First-principles data

With r²SCAN, we obtain for Ca$_{2}$BiO$_{6}$As [Cmc2$_{1}$] a shear modulus of elasticity of 32 GPa and a modulus of elasticity in tension of 84 GPa.
Calculations on C12A7 electride (Al$_{7}$Ca$_{6}$O$_{16}$) with r2SCAN+rVV10 yield a shear modulus of elasticity of 54 GPa and a modulus of elasticity in tension of 138 GPa.
Calculations on Au4InSb3 [P-6m2] with r2SCAN+rVV10 yield a shear modulus of elasticity of 22 GPa and a modulus of elasticity in tension of 61 GPa.
With r²SCAN, we obtain for Fe$_{4}$PrB$_{4}$ [P4$_{2}$/n] a shear modulus of elasticity of 110 GPa and a modulus of elasticity in tension of 268 GPa.
Calculations on Sn$_{2}$Li$_{2}$Se$_{3}$ [C2/m] with r²SCAN yield a shear modulus of elasticity of 17 GPa and a modulus of elasticity in tension of 41 GPa.
With r²SCAN, we obtain for Zn$_{2}$GeO$_{4}$ [R$\bar{3}$] a shear modulus of elasticity of 30 GPa and a modulus of elasticity in tension of 83 GPa.
With r²SCAN, we obtain for CrTa$_{7}$ [R$\bar{3}$m] a shear modulus of elasticity of 70 GPa and a modulus of elasticity in tension of 186 GPa.
Calculations on Hf$_{4}$ScN$_{5}$ [R$\bar{3}$m] with r²SCAN yield a shear modulus of elasticity of 171 GPa and a modulus of elasticity in tension of 423 GPa.